[vdW-DF-C09] Al4AsSb3 (I-42m): harmonic mean of the directional hole effective masses = 0.190 m0, G_VRH = 30.86 GPa, Young's modulus (Voigt–Reuss–Hill average) = 78.55 GPa, C11 = 85.66 GPa, C12 = 43.55 GPa
[LAK] Br5Cs2HfI (I4mm), +2% equibiaxial strain in (110), other strain components zero: harmonic mean of the directional hole effective masses = 1.163 m0
[TM] cubic perovskite BaO3Zr, -3% equibiaxial strain in (110), other strain components zero (remark: doubtful): harmonic mean of the directional hole effective masses = 1.248 m0
[r2SCAN+D3(BJ)] BrCdCl2Rb (P4/mmm), ε = +2% along [001], all other strain components zero: harmonic mean of the directional hole effective masses = 0.579 m0, strain-induced change in total energy = 1.744 meV/atom, uniaxial stress (+ tensile, − compressive) = 1.138 GPa
[PBEsol] Al4GaNP4 (Imm2): harmonic mean of the directional hole effective masses = 0.437 m0
[r2SCAN+D4] BaP2O4H4 (Ccce): harmonic mean of the directional hole effective masses = 1.511 m0
[PBEsol] Ga3Al5PAs7 (Pm), -0.8% uniaxial strain along [001]: harmonic mean of the directional hole effective masses = 0.198 m0, strain-induced change in total energy = 0.593 meV/atom, uniaxial stress (+ tensile, − compressive) = -1.005 GPa
[TM] C10H8N2S (P-1): harmonic mean of the directional hole effective masses = 3.371 m0
[HLE17] CSe2 (P42/mnm), at 4.5 GPa (remark: doubtful): harmonic mean of the directional hole effective masses = 0.600 m0
[rVV10] C2H6Zn (P21/c), at 1 GPa (remark: doubtful): harmonic mean of the directional hole effective masses = 2.178 m0
[BEEF-vdW] AlAsGaP (P3m1), +3% equibiaxial strain in (0001), other strain components zero: harmonic mean of the directional hole effective masses = 0.148 m0, strain-induced change in total energy = 20.74 meV/atom, mean biaxial stress (tension positive) = 4.739 GPa
[r2SCAN+D4] CCl3F3Si (C2/m) (remark: doubtful): harmonic mean of the directional hole effective masses = 2.705 m0
[MS0] Se3Sr4Te (I4/mmm): harmonic mean of the directional hole effective masses = 0.463 m0
[r2SCAN+D3(BJ)] Ga4SSe3 (P63mc), at 6 GPa: harmonic mean of the directional hole effective masses = 0.290 m0
[HISS] HgCoC4N4Se4 (I-4), +1.6% biaxial strain in the (001) plane, other dimensions held: harmonic mean of the directional hole effective masses = 2.767 m0, highest spin moment of any atom = 2.626 μB
[r²SCAN] GaO5SrTa (C2/c), ε = +1.5% along [010], all other strain components zero: harmonic mean of the directional hole effective masses = 2.519 m0, strain-induced change in total energy = 2.285 meV/atom, uniaxial stress (+ tensile, − compressive) = 3.825 GPa
[r2SCAN+rVV10] Al4InP2Sb3 (Imm2), under uniaxial strain of +0.75% in the [001] direction: harmonic mean of the directional hole effective masses = 0.232 m0
[LDA] CH4N2Se (P21212) (remark: doubtful): harmonic mean of the directional hole effective masses = 1.540 m0
[rVV10] CH4 (I-43m), at 1 GPa (remark: doubtful: two programs disagree under rVV10): harmonic mean of the directional hole effective masses = 1.594 m0
[GFN1-xTB (tight binding)] GeSi5 (P-3m1), -2% uniaxial strain along [0001] (remark: doubtful: the gap is so narrow that the bands may be inverted): harmonic mean of the directional hole effective masses = 0.242 m0
[vdW-DF-cx] HfPtS4 (C2/m) (remark: doubtful): harmonic mean of the directional hole effective masses = 0.883 m0
[r²SCAN] B6PAs3Sb2 (P3m1): harmonic mean of the directional hole effective masses = 0.278 m0, G_VRH = 117.7 GPa, Young's modulus (Voigt–Reuss–Hill average) = 270.7 GPa, C11 = 292.9 GPa, C12 = 50.07 GPa
[LAK] SrCaS2O8 (R-3): harmonic mean of the directional hole effective masses = 2.851 m0
[HSE06] F6K2LaNa (I4/m), under biaxial strain of +1.5% in the (001) plane (remark: doubtful): harmonic mean of the directional hole effective masses = 4.756 m0